formula  case  method  remark  log10 of the rate constant in s⁻¹ from the adsorbed state at 800 °C  log10 of the rate constant in s⁻¹ from the adsorbed state at 1000 °C
otherwise hydrogen-terminated Si(001) 2x1 surface with rebonded SB-type steps  reaction Si2H6(g) → SiH3* + SiH3* (dissociative adsorption) at the two atoms of the upper terrace's last dimer (bare Si and bare Si), 4.73 nm² supercell  transition-state theory on HSE06-D3(BJ)//r²SCAN+rVV10  r2SCAN+rVV10 missed its lab check on barriers  10.0  10.4